DFT results

With LDA, we obtain for a neutral missing vanadium atom (site 1 of 2) in V5RhSi2 (space group P-4m2) (32-atom supercell, referenced to the pure elements) (remark: doubtful: it includes the strain energy of another functional's geometry) a formation energy of 2.64 eV. Calculations on TaW2Mo (space group Imm2) with r2SCAN yield a density of states within about 0.2 eV of the Fermi level of 0.357 states/eV per atom and a mean Fermi velocity of 8.066 10⁵ m/s. With PET-OMAD-S (machine-learned potential), we obtain for the (010) surface of Li2O (space group Pnma) (4.6 Å film) a surface energy of 0.81 J/m². Calculations on Mo substituting for Zr in rock-salt ZrC (space group Fm-3m) (1 in 16) with r2SCAN yield a density of states within about 0.4 eV of the Fermi level of 0.212 states/eV per atom. With r2SCAN, we obtain for a substitutional Al impurity at the Ga site (9-fold site) in CaNiGa6 (space group P4/mmm) (1 in every 24 substituted) a lattice constant a of 4.182 Å, a lattice constant c of 8.066 Å, a mean distance from the doped site to its 9 nearest neighbours of 2.715 Å and a change in volume per atom of -0.065 %. Calculations on a (101) film of TaRu5Si4 (ca. 9 Å thick, in the ordered crystal's own setting, outermost Ru sites occupied by Ir) with r2SCAN-L yield a work function of 4.74 eV. Calculations on the Cd6SSe5 (10-10) surface (space group P31m) (12.8 Å thick film) with PBEsol yield a surface energy of 0.31 J/m². Calculations on Mg3Cd3Hg9P2Te13 (space group Cm) (closely spaced impurity pair) with HSE06 yield a calculated widest gap near the Fermi level of 0.541 eV and a calculated gap between filled and empty levels of 0.000 eV. With PET-OMat-S (machine-learned potential), we obtain for the (101) surface of Ru4FeIr4 (space group I4/mmm) (3.4 Å film) a surface energy of 2.90 J/m². Calculations on a neutral Te antisite on the Se site (next to 6 Pb) in Pb3SnSe2Te2 (space group R3m) (32-atom supercell, referenced to the pure elements) with HSE06 (remark: doubtful: it includes the strain energy of another functional's geometry) yield a formation energy of 0.34 eV. Calculations on Al5InAs6 (space group P31m) with PBEsol yield a hole mass (harmonic mean over directions) of 0.247 m_e, a shear modulus (Hill average) of 35.88 GPa, a Young's modulus (Hill average) of 91.82 GPa, an energy of mixing from InAs and AlAs in the P63mc structure of 1.995 meV/atom, a Poisson's ratio (Hill average) of 0.279 and a Vickers hardness (empirical estimate) of 5.418 GPa. With DD-RSH-CAM, we obtain for RbBrCl2 (space group P63/mmc) a calculated widest gap near the Fermi level of 6.168 eV and a calculated gap between filled and empty levels of 6.168 eV. Calculations on the ordered ScTe0.5Se0.5 (11-20) surface (space group P63/mmc) (7.8 Å thick film) with HSE06 yield a work function of 3.34 eV. Calculations on a substitutional Co impurity at the Ca site in CaF2 (space group Fm-3m) (1 in every 8 substituted) with WC (remark: doubtful: it includes the strain energy of another functional's geometry) yield a substitution energy of 7.52 eV. Calculations on a substitutional Pt impurity at the Rh site in MgRh2In (space group Fm-3m) (1 in every 16 substituted) with r2SCAN yield a lattice constant a of 6.303 Å, a mean distance from the doped site to its 8 nearest neighbours of 2.753 Å and a change in volume per atom of 0.286 %. With LDA, we obtain for ordered Ba0.5Sr0.5IrO3 (space group P3m1) a density of states within about 0.4 eV of the Fermi level of 0.447 states/eV per atom. Calculations on CrCoAl5 (space group P4/mmm) with PBEsol+SOC yield a density of states within about 0.4 eV of the Fermi level of 0.477 states/eV per atom, a largest spin moment on one atom of 2.380 μB and a largest orbital moment on one atom, in size of 0.010 μB. Calculations on the In4GeS3 (100) surface (space group Pmmn) (8.3 Å thick film) with r2SCAN yield a mean distance to the nearest neighbour of 2.607 Å, a distance between the film's outermost nuclei of 6.029 Å and a shortest distance between two atoms of 2.524 Å. With r2SCAN, we obtain for a neutral Se-on-Ag antisite in NaAg3ZrSe4 (space group P-43m) (36-atom cell) a net spin moment of the cell of 0.999 μB and a largest spin moment on one atom of 0.220 μB. With HSE06, we obtain for the InAs (001) surface (space group P42/mnm) (10.8 Å thick film) a calculated band gap of 0.88 eV. When bulk InAs (phase not stated) is measured, the band gap is 0.36 eV (300 K, thermal band gap). With SOGGA, we obtain for a substitutional Br impurity at the S site (next to 2 Sn and 1 Zr) in a sheet of ZrSnS2Te2 (1 in every 12 substituted) a substitution energy of -0.49 eV. Calculations on Sn6GaGe8C3 (space group Cm) (closely spaced impurity pair) with HSE06 yield a density of states within about 0.4 eV of the Fermi level of 0.096 states/eV per atom. With MS1, we obtain for a neutral missing Bi atom (next to 2 Se and 4 Te) in a sheet of Bi4Sb2SeTe8 (30-atom supercell, referenced to the pure elements) (remark: doubtful: it includes the strain energy of another functional's geometry) a formation energy of 1.64 eV. With PBEsol+DMFT, we obtain for K2LiCrF6 (space group Fm-3m) a largest lasting moment of a d shell in the paramagnet of 2.930 μB and a largest instantaneous moment of a d shell of 3.014 μB. Calculations on WC-type NbN (space group P-6m2) with HSE06 yield a density of states within about 0.4 eV of the Fermi level of 0.050 states/eV per atom. With PBEsol, we obtain for ordered PbS0.25Se0.5Te0.25 (space group R3m) (remark: without LO-TO splitting) a highest zone-center phonon frequency of 195 cm⁻¹. Calculations on the Zr2TaFe (110) surface (space group P4mm) (10.9 Å thick film) with r2SCAN yield a surface energy of 1.84 J/m². Calculations on As substituting for Sb (site 5 of 6) in Ga5AlSb6 (space group Pm) (1 in 12) with HSE06 (remark: doubtful: it includes the strain energy of another functional's geometry) yield a substitution energy of -0.22 eV. With r2SCAN, we obtain for Ga substituting for Al in In6AlN7 (space group R3m) (1 in 4) a substitution energy of 1.60 eV. With HSE06, we obtain for neutral Cu in an interstitial position in Fr2AgF6 (space group Fm-3m) (36-atom simulation cell) a largest spin moment on one atom of 1.193 μB. With LC-ωPBE, we obtain for RbScPo2 (space group R-3m) a volume of 35.7 Å³ per atom. Calculations on a substitutional P impurity at the Se site (site 3 of 3) in Zr2TiSe3Te3 (space group P3m1) (1 in every 12 substituted) with r2SCAN+D3(BJ) yield a substitution energy of 1.82 eV.